Computed values

Q: What does r²SCAN give for tetragonal Ni3Pt4Sb (nickel platinum antimonide) in I4/mmm?
A: The field gradient Vzz (Sb) is -1.36 ×10²¹ V/m², the field gradient's asymmetry (Sb) is 0.00, the quadrupole coupling size (Sb) is 17.8 MHz and the highest NQR line (Sb) is 5.34 MHz.